Computed values

At the PBEsol ΔSCF on r2SCAN+rVV10 geometries level, a C atom (bonded to 3 H and N; one of 8 alike) of intact adsorbed Hf(NMe2)4 on hydroxylated monoclinic HfO$_2$($\bar{1}$11) surface (2.3 terminal OH/nm², 2.3 bridging OH/nm²) (at a coverage of 0.76/nm²) (remark: its lab check passed, but had no case like this; at best metastable, as a reacted form is lower) shows a C 1s core ionization energy (relative to the vacuum level of the surface with no adsorbate, calibrated using one experimental peak) of 290.20 eV.
According to HSE06 ΔSCF on r2SCAN+rVV10 geometries, a C atom (in CH3; bonded to 3 H, and to Al of the surface) of reacted SiMe3(OH) (split into C2H7OSi (on Al and O) and CH3 (on Al)) on bare alpha-Al$_2$O$_3$ (0001) (at a coverage of 0.73/nm²) (remark: its lab check passed, but had no case like this; other products may be lower) has a C 1s core ionization energy (relative to the vacuum level of the surface with no adsorbate, calibrated using one experimental peak) of 288.16 eV.
According to PBEsol ΔSCF on r2SCAN+rVV10 geometries, a C atom (in CF2O; bonded to 2 F and O, and to O of the surface) of reacted COF2 (turned into CHF2O2 (with OH from the slab, on Si)) on (101) surface of α-cristobalite SiO$_2$ with a single-silanol density of 4.9 nm⁻² (at a coverage of 0.61/nm²) (remark: its lab check passed, but had no case like this; other products may be lower) has a C 1s core ionization energy (relative to the vacuum level of the surface with no adsorbate, calibrated using one experimental peak) of 298.28 eV.
At the RPBE ΔSCF on r2SCAN+rVV10 geometries level, a C atom (in CH3; bonded to 3 H, and to 3 Ru of the surface) of the adsorbed product of the step OMe* → O* + CH3* (earlier: OMe is adsorbed alone) on bare (0001)-oriented ruthenium surface (at a coverage of 0.99/nm²) (remark: the product may have lower forms) shows a C 1s BE (vs. E$_F$, one-point calibration to experiment) of 284.19 eV.